Computed values

an optimally tuned hybrid (PBE-based) run on Ga2O3 (space group R-3) finished: tuned share of exact exchange at short range = 24.6 %, spread of the Wannier function that it's tuned on = 1.23 Å²